DFT results

Compound	Symmetry	System	Method	Average volume per atom [Å³ per atom]
Ag2SrI4	C2/m, #12	-	DFT-LDA	35.5
MgPb2S3	Immm, #71	-	BLYP	25.9
ScInS2	R3m, #160	-	hybrid DFT (HSE06)	22.8
Sr2Se3	I41md	at 3 GPa	PET-OMat-S (machine-learned potential)	26.8